DFT results

* LuAgTe2 [No. 113], (100)-oriented surface, slab thickness = 10.3 Å: HISS calculated smallest direct gap 1.655 eV
* InGa4P4As [No. 8]: DFT (PBEsol) calculated smallest direct gap 1.151 eV
* KHSe3 [P-1]: HSE06 hybrid DFT calculated smallest direct gap 1.716 eV
* KNa2P [No. 59], (100)-oriented surface, slab thickness = 4.9 Å: PBEsol+D3(BJ) calculated smallest direct gap 0.656 eV